Calculations on eta-W3Fe3N (1 1 0) with DFT (r2SCAN) yield an E_surf of 2.79 J m-2.

Calculations on Mo6Fe7 (R-3m) with DFT-PBEsol yield an E_f of -0.04 eV atom⁻¹.

With RPBE, we obtain for La3Pd4 (R-3) (remark: +0.39 eV and +0.73 eV on other faces) a ΔE(*H) − ΔE(*CO) (GGA-RPBE) of 0.77 eV.

Calculations on Ir4Ge5 (P-4c2) with r2SCAN+rVV10 yield a calculated bandgap of 0.23 eV.

With DFT (r2SCAN), we obtain for Pd13Te2 (1 1 3) (P-1) an E_surf of 1.19 J m-2.

With HSEsol, we obtain for Cd16Zn7BeSe16S8 (Pm) an average volume per atom of 24.4 Å³/atom.

Calculations on interstitial He in CoNi3Si4 (P21/m) with DFT (r2SCAN) yield a He binding energy (one added atom) of -3.96 eV, a change in cell volume induced by one extra helium atom of 7.1 Å^3 and a M_tot(host cell + one He atom) − M_tot(host cell) of 0.00 Bohr magnetons.

Calculations on Sr2Rh3Cu (R-3m) with DFT (r2SCAN) yield an average formation energy E_f for a vacancy set of 1.27 eV.